Calculated properties

We ran r²SCAN + spin-orbit coupling on Ga₂ZrBr₄Cl₂ (C2/m, monoclinic) and found that its spin-orbit-induced spin splitting in the valence band is 0.00 meV, its coefficient α of the SOC-induced valence-band spin splitting is 0.00 eV Å, its SOC-induced conduction-band spin splitting is 0.00 meV and its k-linear conduction-band spin-splitting coefficient is 0.00 eV Å. We ran r2SCAN on CaLaZn₁₀ (Pmmm, orthorhombic) and found that its volume is 17.5 Å³ per atom. We ran r2SCAN on LaY2Al (Immm) and found that its bare conduction-electron plasma energy Ep is 3.20 eV, its smallest principal Drude plasma energy ħω_p is 2.88 eV, its position of the lowest plasmon resonance is 11.67 eV, its −ε1/ε2 at 633 nm is 0.11, its solar absorptivity of the opaque material is 41 % and its luminous transmittance of a 10 nm thick film is 23 %. We ran r²SCAN+rVV10 on Sc₅MgSb₆ (C2/m, monoclinic) and found that its 450 nm reflectance is 43 %, its 550 nm reflectance is 43 %, its 633 nm reflectance is 42 % and its 650 nm reflectance is 43 %. We ran r2SCAN on K₃CuO₃ (P1̄, triclinic) and found that its effective electron mass at 18° to the [11̄0] direction is 7.9 m0 and its electron effective mass me* at 18° from the (001) normal is 29 m0. We ran r2SCAN on Ti₃GaC (P2/m, monoclinic) and found that its CIELAB lightness L* is 76, its CIELAB red-green coordinate a* is 0.00, its yellowness (b*) is 2 and its C* is 2. We ran r2SCAN on MnPt₉Ge₂ (P4/mmm, tetragonal) and found that its average Bader charge of Mn is 1.12 e, its average Bader charge of Pt is -0.30 e and its average Bader charge of Ge is 0.81 e. When V₆BC₃ (P2₁/m, monoclinic) is calculated with r2SCAN, the average Bader charge of V is 1.17 e, the average Bader charge of B is -1.55 e and the average Bader charge of C is -1.82 e. When Ag₅ScF₈ (C2, monoclinic) is calculated with r2SCAN, the valence-band separation Ev1 − Ev2 is 0.07 eV. We ran r²SCAN+rVV10 on Sc₅Te₈ (C2/m, monoclinic) and found that its average Bader charge of Sc is 1.67 e and its average Bader charge of Te is -1.04 e. When LiCuPu2O8 (Cmmm) is calculated with r2SCAN, the nearest-neighbour bond length d(Pu–O) is 1.84 Å, the nearest-neighbour bond length d(Cu–O) is 1.88 Å and the nearest-neighbour bond length d(Li–O) is 1.94 Å. When ScPdPt (Cmcm, orthorhombic) is calculated with r2SCAN, the electric field gradient (EFG) Vzz at scandium nuclei is -2.05 ×10²¹ V/m², the electric field gradient asymmetry η at the scandium nucleus is 0.37, the magnitude of the Sc quadrupole coupling constant is 10.9 MHz, the maximum scandium nuclear quadrupole resonance (NQR) frequency is 2.30 MHz, the electric field gradient (EFG) Vzz at palladium nuclei is 7.10 ×10²¹ V/m² and the electric field gradient asymmetry η at the palladium nucleus is 0.54. When NbSbO4 (Pnna) is calculated with r2SCAN, the bulk modulus is 86 GPa. We ran HSE06 on K₂InTiI₆ (P1, triclinic) and found that its calculated smallest direct band-gap energy Eg,dir is 1.82 eV and its calculated SOC-corrected band gap is 1.71 eV. When AgGaAl₄ (P2₁/m, monoclinic) is calculated with r2SCAN, the n(Ag 4d) per atom summed over filled states is 9.7, the occupied Ag 4d band centre relative to EF is -5.93 eV, the n(Ga 4s) per atom summed over filled states is 1.2, the occupied Ga 4s band centre relative to EF is -6.00 eV, the n(Ga 4p) per atom summed over filled states is 2.2 and the occupied Ga 4p band centre relative to EF is -4.44 eV. We ran r2SCAN on TiCuAl (P6̄2m, hexagonal) and found that its net magnetic moment μ is 0.00 μB per atom. When Hf₃Zr₂In₃ (Pmmm, orthorhombic) is calculated with r2SCAN, the formation energy from the elements is -0.28 eV atom⁻¹. When Fe2RhSi (F-43m) is calculated with r2SCAN, the interband contribution to ε2 at 0.5 eV is 20, the interband contribution to ε2 at 0.75 eV is 11, the interband contribution to ε2 at 1 eV is 13, the interband contribution to ε2 at 1.25 eV is 19, the interband contribution to ε2 at 1.5 eV is 30 and the interband contribution to ε2 at 2 eV is 28. When La₄Bi₂SbP (P2/m, monoclinic) is calculated with r²SCAN+rVV10, the interband contribution to ε2 at 3 eV is 11 and the interband contribution to ε2 at 5 eV is 9.6. We ran r²SCAN+rVV10 on Bi2CuSnSe5 (Cmc21) and found that its density of states at the Fermi energy including spin-orbit interaction is 0.29 per eV per atom. When Y5In2As (I4/mcm) is calculated with r2SCAN, the interband contribution to ε2 at 0.5 eV is 38, the interband contribution to ε2 at 0.75 eV is 24, the interband contribution to ε2 at 1 eV is 25, the interband contribution to ε2 at 1.25 eV is 27, the interband contribution to ε2 at 1.5 eV is 27 and the interband contribution to ε2 at 2 eV is 15. When SrCe₃S₆ (P2₁/m, monoclinic) is calculated with r²SCAN+rVV10, the formation energy from the elements is -2.31 eV atom⁻¹. We ran r²SCAN+rVV10 on C₉H₁₂N₂O₂S (P2₁, monoclinic) and found that its mean atoms-in-molecules (AIM) basin volume for C is 10.0 Å3, its mean atoms-in-molecules (AIM) basin volume for H is 5.9 Å3, its mean atoms-in-molecules (AIM) basin volume for O is 18.0 Å3, its mean atoms-in-molecules (AIM) basin volume for N is 14.3 Å3 and its mean atoms-in-molecules (AIM) basin volume for S is 4.3 Å3. We ran r2SCAN on ordered SrMg₀.₈Zn₀.₂ (P4/mmm, tetragonal) and found that its interband contribution to ε2 at 0.5 eV is 62, its interband contribution to ε2 at 0.75 eV is 23, its interband contribution to ε2 at 1 eV is 12, its interband contribution to ε2 at 1.25 eV is 9.8, its interband contribution to ε2 at 1.5 eV is 9.5 and its interband contribution to ε2 at 2 eV is 11.